{"compound": "hexagonal Pt2Si3", "space_group": "P6_3/mmc", "system": "Rh_Si defect (6-fold site), 1 in 18", "method": "MN15-L", "near-Fermi-level density of states (DOS, window half-width ≈ 0.4 eV) [states/eV per atom]": 0.291}
{"compound": "cubic TiNi4Au", "space_group": "F-43m", "system": "V_Au^0 defect, 24-atom cell", "method": "hybrid DFT (HSE06)", "near-Fermi-level density of states (DOS, window half-width ≈ 0.4 eV) [states/eV per atom]": 0.490}
{"compound": "triclinic Hf4Ti2CN5", "space_group": "P1", "system": "C_N^0 defect (site 3 of 5), 24-atom cell", "method": "r2SCAN+SOC", "near-Fermi-level density of states (DOS, window half-width ≈ 0.4 eV) [states/eV per atom]": 0.292}
{"compound": "orthorhombic Y4Co3Ga", "space_group": "Pmm2", "method": "HSEsol", "near-Fermi-level density of states (DOS, window half-width ≈ 0.4 eV) [states/eV per atom]": 0.586, "spin polarization near the Fermi level [%]": -17.40, "maximum local spin moment [Bohr magnetons]": 1.701}